zircon-type ZrSiO₄, Tiᵢ defect; HSE06 hybrid DFT; r_min(Ti–O), charge state q = +4 1.73 Å; r_min(Ti–O), charge state q = +3 1.96 Å; r_min(Ti–O), charge state q = +2 2.03 Å; r_min(Ti–O), charge state q = +1 2.06 Å; r_min(Ti–O), charge state q = 0 2.05 Å; r_min(Ti–O), charge state q = -1 2.02 Å